zirconium tin carbide MAX phase in P6_3/mmc
functional: r2SCAN+rVV10
crystallographic density Dx: 7.25 g/cm³
energy above the convex hull of competing phases: -16 meV/atom
cohesive energy of the solid: 6.70 eV atom⁻¹
D(EF): 0.39 per eV per atom
measured: density = 7.2 g/cm³ (theoretical density from lattice parameters)

Ti2ON2 in P1
functional: DFT-r2SCAN
crystallographic density Dx: 4.43 g/cm³
energy above the convex hull of competing phases: 59 meV/atom
cohesive energy of the solid: 6.49 eV atom⁻¹

cubic Ho3Ni6Ga2 in Im-3m
functional: DFT-r2SCAN
crystallographic density Dx: 9.64 g/cm³
energy above the convex hull of competing phases: -19 meV/atom
D(EF): 0.61 per eV per atom

TbCoGe in Pnma
functional: DFT-r2SCAN
crystallographic density Dx: 9.03 g/cm³
energy above the convex hull of competing phases: 25 meV/atom
D(EF): 0.81 per eV per atom

orthorhombic BaTb2MgO5 in Pnma
functional: DFT-r2SCAN
crystallographic density Dx: 7.40 g/cm³
energy above the convex hull of competing phases: 14 meV/atom

tetragonal ZrNbAl6 in P4/mmm
functional: DFT-r2SCAN
crystallographic density Dx: 4.33 g/cm³
energy above the convex hull of competing phases: 22 meV/atom
cohesive energy of the solid: 4.69 eV atom⁻¹
D(EF): 0.22 per eV per atom

cubic Ti8N8H in F-43m, no spin
functional: DFT-r2SCAN
crystallographic density Dx: 5.33 g/cm³
cohesive energy of the solid: 6.28 eV atom⁻¹
D(EF): 0.414 per eV per atom

monoclinic Ba24Sr11CuO36 in Pm
functional: r2SCAN0
crystallographic density Dx: 5.75 g/cm³
energy above the convex hull of competing phases: 41 meV/atom

Cu15Te8 in P3m1
functional: r2SCAN+rVV10
crystallographic density Dx: 7.65 g/cm³
energy above the convex hull of competing phases: 17 meV/atom
cohesive energy of the solid: 3.62 eV atom⁻¹
D(EF): 0.20 per eV per atom

orthorhombic Zr31CdGa16 in Fmm2
functional: DFT-r2SCAN
crystallographic density Dx: 6.90 g/cm³
energy above the convex hull of competing phases: 21 meV/atom
cohesive energy of the solid: 5.15 eV atom⁻¹
D(EF): 0.80 per eV per atom

orthorhombic CrTi15N8 in Imm2
functional: DFT-r2SCAN
crystallographic density Dx: 5.02 g/cm³
energy above the convex hull of competing phases: 56 meV/atom
cohesive energy of the solid: 6.06 eV atom⁻¹
D(EF): 0.46 per eV per atom

triclinic Mg8Hg3OsS12 in P1
functional: DFT-r2SCAN
crystallographic density Dx: 4.11 g/cm³
energy above the convex hull of competing phases: 193 meV/atom
cohesive energy of the solid: 3.47 eV atom⁻¹

2H-tin disulfide
functional: r2SCAN+rVV10
crystallographic density Dx: 4.38 g/cm³
energy above the convex hull of competing phases: -83 meV/atom
cohesive energy of the solid: 3.70 eV atom⁻¹
measured: density = 4.5 g/cm³ (hexagonal), cohesive energy = 3.49 eV per atom (heats of formation)

rhombohedral K4MgCl6 in R-3c
functional: r2SCAN+rVV10
crystallographic density Dx: 2.19 g/cm³
energy above the convex hull of competing phases: -6 meV/atom
cohesive energy of the solid: 3.51 eV atom⁻¹

orthorhombic ScAl in Cmcm
functional: DFT-r2SCAN
crystallographic density Dx: 2.97 g/cm³
energy above the convex hull of competing phases: 39 meV/atom
cohesive energy of the solid: 4.25 eV atom⁻¹
D(EF): 0.64 per eV per atom

hexagonal LiAuGa in P-6m2
functional: DFT-r2SCAN
crystallographic density Dx: 9.31 g/cm³
energy above the convex hull of competing phases: 56 meV/atom
cohesive energy of the solid: 3.05 eV atom⁻¹
D(EF): 0.38 per eV per atom

InGaSnTe in Cc
functional: r2SCAN+rVV10
crystallographic density Dx: 5.50 g/cm³
energy above the convex hull of competing phases: 43 meV/atom
cohesive energy of the solid: 3.09 eV atom⁻¹

orthorhombic CeRuB2 in Pnma
functional: DFT-r2SCAN
crystallographic density Dx: 8.52 g/cm³
energy above the convex hull of competing phases: -5 meV/atom
cohesive energy of the solid: 6.28 eV atom⁻¹
D(EF): 0.21 per eV per atom

orthorhombic TaRh in Pmma
functional: DFT-r2SCAN
crystallographic density Dx: 15.07 g/cm³
energy above the convex hull of competing phases: 30 meV/atom
cohesive energy of the solid: 7.19 eV atom⁻¹
D(EF): 0.75 per eV per atom

cubic Ca48TiGe7O64 in Fm-3m
functional: DFT-r2SCAN
crystallographic density Dx: 3.50 g/cm³
energy above the convex hull of competing phases: 63 meV/atom
cohesive energy of the solid: 5.61 eV atom⁻¹

monoclinic CsCrV2O7 in P2/c
functional: r2SCAN+rVV10
crystallographic density Dx: 4.63 g/cm³
energy above the convex hull of competing phases: -3 meV/atom
cohesive energy of the solid: 5.69 eV atom⁻¹

orthorhombic silver selenate (Ag2SeO4) in Fddd
functional: r2SCAN+rVV10
crystallographic density Dx: 6.11 g/cm³
energy above the convex hull of competing phases: -48 meV/atom
cohesive energy of the solid: 3.46 eV atom⁻¹

Cu2CdSnTe3Se in Cm
functional: DFT-r2SCAN
crystallographic density Dx: 5.92 g/cm³
energy above the convex hull of competing phases: 23 meV/atom
cohesive energy of the solid: 2.99 eV atom⁻¹

monoclinic Ba7SnW16O48 in Cm
functional: DFT-r2SCAN
crystallographic density Dx: 7.31 g/cm³
energy above the convex hull of competing phases: 77 meV/atom
cohesive energy of the solid: 6.38 eV atom⁻¹